{"formula": "CuCoP2O7", "sg": "P1", "xc": "r2SCAN+U", "magnitude of CQ(Co) [MHz]": 88.1, "highest ν_NQR(Co) [MHz]": 17.4}
{"formula": "Zn2PdZr", "sg": "No. 11", "xc": "r2SCAN meta-GGA", "magnitude of CQ(Pd) [MHz]": 101, "highest ν_NQR(Pd) [MHz]": 28.2, "principal EFG component Vzz at the Zn site [×10²¹ V/m²]": 2.44, "EFG asymmetry parameter η at the Zn site": 0.57, "magnitude of CQ(Zn) [MHz]": 7.19, "highest ν_NQR(Zn) [MHz]": 2.04}
{"formula": "NiTaB3", "sg": "No. 63", "xc": "r2SCAN meta-GGA", "magnitude of CQ(Ni) [MHz]": 19.2, "highest ν_NQR(Ni) [MHz]": 9.82}
{"formula": "Al2Au4MnMg", "sg": "No. 166", "xc": "r2SCAN meta-GGA", "magnitude of CQ(Al) [MHz]": 0.336, "highest ν_NQR(Al) [MHz]": 0.101}